## Mg3Sc3Rh2 (space group #189), Hf on the Sc site, 1 out of 9
DFT (PBEsol) results
DOS near EF (about ±0.4 eV): 0.727 states/eV per atom